VAlFe₂ [F222] | r2SCAN (remark: doubtful) | average volume per atom 12.6 Å^3/atom